[SevenNet-l3i5 (machine-learned potential)] Sc2FeCuCo4C2 [I4/mmm], at 8 GPa: cell volume per atom = 10.8 Å³/atom
[GGA-PBEsol] Ba2PdH4 [I4/mmm] (remark: doubtful: two programs disagree under PBEsol): m_h* (harmonic average over directions) = 2.604 m0
[PET-OMat-S (machine-learned potential)] Nb2ZrCN2 [Imm2, #44]: softest optical mode frequency at q = 0 (negative if unstable) = 124.7 cm⁻¹
[GGA-PBEsol] Ag2LaCaAs2 [P-3m1, #164]: elastic stiffness coefficient c33 = 66.67 GPa, elastic stiffness coefficient c44 = 34.62 GPa, Drude plasma energy ħω_p averaged over directions = 3.019 eV, bare in-plane plasma frequency ω_p,ab = 3.402 eV, bare c-axis plasma frequency ω_p,c = 2.049 eV, mean ρ_0 × λ over crystal directions = 24.96 10⁻¹⁶ Ω m²
[MN12-SX] Ga2Al2ScN5 [R3m, #160]: theoretical lowest direct bandgap = 3.793 eV
[TASK] Al3GaSc3Ge2 [P-62m, #189]: theoretical band gap = 0.00 eV
[r²SCAN] In3AlN4 [P-43m, #215]: softest optical mode frequency at q = 0 (negative if unstable) = 123.3 cm⁻¹
[PET-MAD-S 1.6 (machine-learned potential)] SnZnMg [P6_3mc, #186]: cell volume per atom = 21.0 Å³/atom
[HSE] AlGa2P2Sb [P3m1, #156], P = 6 GPa: theoretical band gap = 0.69 eV
[GGA-PBEsol] Al2GaSb3 [Imm2, #44]: theoretical band gap = 0.73 eV
[r²SCAN] TiLi2F6 [Fm-3m, #225]: median of the energy distribution of optical transitions = 9.387 eV
[GGA-PBEsol] NiPtSi4 [R-3m, #166]: cell volume per atom = 14.6 Å³/atom
[r²SCAN] InCuBe2Te4 [I-42m, #121], cell parameters taken from Be2CuGaTe4: mean nearest-neighbor separation = 2.490 angstrom, average nearest-neighbor distance at the 4-coordinate In site = 2.739 angstrom
[r²SCAN] In6TiHfSc4 [I4/mmm, #139], +2.25% biaxial strain in (001), no Poisson relaxation: spin polarization near E_F = 18.91 %, largest local magnetic moment (spin contribution) = 1.008 μB
[r²SCANh] SnHf3O8 [P-43m, #215]: theoretical band gap = 5.62 eV
[r²SCAN] AgIrTi2 [P4/mmm, #123]: formation enthalpy = -0.38 eV atom⁻¹
[GGA-PBEsol] V4CrFe [P4/mmm], +2% biaxial strain in the (001) plane, other dimensions held: softest optical mode frequency at q = 0 (negative if unstable) = 105.1 cm⁻¹
[MACE-MPA-0 (machine-learned potential)] Cu3TaTi2 [P2/m, #10]: formation enthalpy = 0.00 eV atom⁻¹
[GGA-PBEsol] SiC [Imm2, #44], biaxially strained by -0.8% in the (100) plane: strain-induced change in total energy = 2.422 meV atom⁻¹, mean in-plane stress σ_∥ (positive = tensile) = -4.453 GPa
[HSE12] Al3In2AuSc3 [P-62m, #189]: electronic density of states near the Fermi level (within about 0.2 eV) = 0.305 states/eV per atom
[TASK] ZrSi2C3 [P3m1, #156] (remark: doubtful): m_h* (harmonic average over directions) = 2.295 m0
[LDA] half-Heusler IrTiSb: formation enthalpy = -0.81 eV atom⁻¹
[vdW-DF2] HfS2 [R-3m, #166]: cell volume per atom = 24.8 Å³/atom
[BEEF-vdW] Rh6Lu2YCa3 [Cmmm, #65] (remark: doubtful: it includes the strain energy of another functional's geometry): formation enthalpy = -0.68 eV atom⁻¹
[LDA] Ag2InAlSeS3 [P1]: theoretical band gap = 0.81 eV
[r²SCAN] In2AuAg5 [I4/mmm, #139]: room-temperature resistivity = 7.0 micro-ohm cm
[GGA-PBEsol] CuScMg2 [I4/mmm, #139]: softest optical mode frequency at q = 0 (negative if unstable) = 68.64 cm⁻¹, phonon contribution to the basal-plane electrical resistivity at 300 K = 21.61 micro-ohm cm, c-axis resistivity due to electron-phonon scattering at 300 K = 21.79 micro-ohm cm, electron-phonon mass enhancement parameter λ = 0.384, electron mean free path (EMFP) at 300 K = 5.852 nm
[HSE] BeRb2Cs2AsP [R3m, #160], +2.25% biaxial strain in (0001), no Poisson relaxation: theoretical lowest direct bandgap = 1.496 eV
[optB88-vdW] SnLaAl [P6_3/mmc, #194] (remark: doubtful: it includes the strain energy of another functional's geometry): formation enthalpy = -0.57 eV atom⁻¹
[GGA-PBEsol] AlCuSeTe [I2_12_12_1, #24]: formation enthalpy = -0.43 eV atom⁻¹
[LDA] Sn2SeS [Pm, #6] (remark: doubtful): SnS–SnSe mixing energy (P21/m endmembers as reference) = 8.914 meV atom⁻¹
[r²SCAN] CdZn4Se3Te2 [Imm2]: softest optical mode frequency at q = 0 (negative if unstable) = 36.12 cm⁻¹, average lattice thermal conductivity at 300 K = 6.049 W/m·K, mean κ_lat of the monoisotopic crystal at T = 300 K = 6.224 W/m·K